PET-OMat-S (machine-learned potential) run on As1 Hf1 Ni4 P1 in Cmmm finished: ΔHf = -0.63 eV per atom
r2SCAN+D4 run on Cd6 Hg1 Mg5 S6 Te6 in P31m (remark: doubtful: it includes the strain energy of another functional's geometry) finished: ΔHf = -0.85 eV per atom
r2SCAN+D3(BJ) run on ordered SnS0.5Se1.5 in C2/m (remark: doubtful: it includes the strain energy of another functional's geometry) finished: ΔHf = -0.48 eV per atom
r2SCAN run on ordered In0.5Ga0.5P0.5As0.5 in Pmc2_1 finished: ΔHf = -0.41 eV per atom
RPBE run on ordered Ba2GeSe2Te0.5S1.5 in Pm (remark: doubtful: it includes the strain energy of another functional's geometry) finished: ΔHf = -1.29 eV per atom
PBE run on ordered In0.8Ga0.2Sb in R3m finished: ΔHf = -0.12 eV per atom
PBE+D3(BJ) run on ordered In0.5Al0.25Ga0.25S0.75Se0.25 in Pm (remark: doubtful: it includes the strain energy of another functional's geometry) finished: ΔHf = -0.66 eV per atom
PET-MAD-S 1.6 (machine-learned potential) run on ordered Sc0.5In0.5N in P4/mmm finished: ΔHf = -1.05 eV per atom
PBE run on SnGeO4 in Cmmm (remark: doubtful: it includes the strain energy of another functional's geometry) finished: ΔHf = -1.57 eV per atom
r2SCAN run on ordered CsYHgSe2.5S0.5 in Amm2 finished: ΔHf = -1.47 eV per atom
LAK run on ordered LiTa0.5Nb0.5O3 in R3 (remark: doubtful: it includes the strain energy of another functional's geometry) finished: ΔHf = -2.91 eV per atom
WC run on TaVO5 in Pnma (remark: doubtful: it includes the strain energy of another functional's geometry) finished: ΔHf = -2.74 eV per atom
PBE run on ordered W0.5Mo0.5O3 in Pm (remark: doubtful: it includes the strain energy of another functional's geometry) finished: ΔHf = -1.99 eV per atom
r2SCAN run on cadmium orthosilicate (Cd2SiO4) in Pbam finished: ΔHf = -1.87 eV per atom
PBE run on N4 O1 S1 Si2 Ti2 in Cm finished: ΔHf = -1.37 eV per atom
r2SCAN+rVV10 run on Mg1 Mo1 O6 Pb2 in I4/m finished: ΔHf = -2.04 eV per atom
SevenNet-l3i5 (machine-learned potential) run on HfZrTiN3 in Imm2 finished: ΔHf = -1.73 eV per atom
MACE-MPA-0 (machine-learned potential) run on ordered ZrTe1.5Se0.5, atomically thin sheet finished: ΔHf = -1.02 eV per atom
PBE run on scheelite-type AgO4I (remark: doubtful: it includes the strain energy of another functional's geometry) finished: ΔHf = -0.10 eV per atom
PBEsol run on N6 Nb2 Ta1 V3 in P-6 finished: ΔHf = -1.29 eV per atom
r2SCAN run on LiMoC2 in R-3m finished: ΔHf = 0.50 eV per atom
r2SCAN run on tungsten(IV) sulfide (WS2) in P6_3/mmc (remark: doubtful: it includes the strain energy of another functional's geometry) finished: ΔHf = -0.93 eV per atom [observed: formation enthalpy -259.4 kJ/mol, or -0.8962 eV/atom (C7, 298.15 K)]
PBEsol run on ordered Mg0.5Cd0.5In0.5Ga1.5O4 in R3m finished: ΔHf = -1.91 eV per atom
PBE run on Fe3Pt6Ni2Ag in C2/m finished: ΔHf = -0.13 eV per atom